Computed values

| Compound | Symmetry | System | Theory | Remark | Result |
|---|---|---|---|---|---|
| SiO₂ on the (001) surface of relaxed Si₀.₅Ge₀.₅ | - | Ge atom (bonded to 3 Si at 2.38 to 2.39 Å and 1 Ge at 2.45 Å; 2.5 Å into the Si0.5Ge0.5 from the interface) in a stack | HSE06 ΔSCF | atoms' shifts narrowly missed their lab check; one small model of the interface; the alloy is an ordered stand-in | EB − ⟨EB⟩ for Ge 2p (average taken inside the Si₀.₅Ge₀.₅) -0.16 eV |
| zinc-blende SiGe | F-43m | vacancy of Ge next to interstitial O, an ordered alloy, charge 0, atom: Ge with 4 Si at 2.42 to 2.53 Å, 3.6 Å from the defect | HSE06 ΔSCF on r²SCAN geometries | such values missed their lab check; one k-point can split like atoms by about 0.3 eV | Ge 2p core-level shift (CLS) referenced to the ideal bulk crystal 0.08 eV |